ScZr2Ru4Al (R-3m, rhombohedral) was studied in r²SCAN, where its mean Bader charge (Sc) equals 1.51 e, its mean Bader charge (Zr) equals 1.54 e, its mean Bader charge (Ru) equals -1.54 e and its mean Bader charge (Al) equals 1.55 e.